PBE+D3(BJ) run on InNbS2Se2 [Pm], +1.5% uniaxial strain along [001], other dimensions held (remark: doubtful) finished: electronic density of states near the Fermi level (within about 0.2 eV) = 0.247 states/eV per atom
r2SCAN+rVV10 run on InCuAg₂Au [R3m, No. 160] finished: electronic density of states near the Fermi level (within about 0.2 eV) = 0.281 states/eV per atom